Calculated properties

According to DD-PBE0 on HSE06 geometries, a Tc_Zr center in monoclinic zirconium oxide (space group P2_1/c, #14) (charge 0, spin 3/2, about C1 symmetry, nucleus: Zr with 7 O at 2.06 to 2.29 Å, 3.36 Å from the atom with the most spin) (remark: not checked against measurements) has a ⁹¹Zr quadrupole coupling constant CQ of -27.3 MHz. At the DD-PBE0 on HSE06 geometries level, Ta on Hf's site next to Zr on Hf's site in HfO2 (space group Pca21) (charge -1, spin 1, about C1 symmetry, nucleus: Zr with 7 O at 2.06 to 2.32 Å, part of the defect, 3.34 Å from the atom with the most spin) (remark: not checked against measurements; the electron may be partly the host's own) shows a ⁹¹Zr quadrupole coupling constant CQ of 17.6 MHz.